a Si dangling bond (backed by two O and one Si) near the interface of SiO2 on Si(001) (model 2), 0.9 Å into the amorphous SiO2 from interface 1, total charge 0, reaction: Si-H + H2S → Si-SH + H2
functional: RPBE
remark: one path at one site in one model; not checked against measurements
forward barrier: 1.56 eV
reverse barrier: 1.15 eV
reaction energy (final less initial state): 0.41 eV